Simulation summary

γ-GaSe [R3m, rhombohedral], nanosheet, 3-layer slab by PET-OMat-S+D3(BJ) (machine-learned potential) → energy of cleavage 0.3 J m⁻²
(100)-oriented TiFeB₂ surface [Pmn2₁, orthorhombic], film 7.5 angstroms in thickness by PBE (remark: not the ground state) → average nearest-neighbour interatomic distance 1.974 Å, slab thickness between the outermost nuclei 6.242 Å, shortest nearest-neighbor distance 1.768 Å
Cd4SeTe3 [P3m1], Sb substituting for Te (site 2 of 3), 16.7% Sb by PBEsol+D3(BJ) (remark: doubtful) → total spin moment ms of the cell 0.114 μB, largest on-site spin moment 0.034 μB
(112̄0)-oriented ordered Ge₀.₅Si₀.₅C surface [R3m, rhombohedral], H-terminated 6.3 Å slab by HSE06@PBE → theoretical band-gap energy 3.5 eV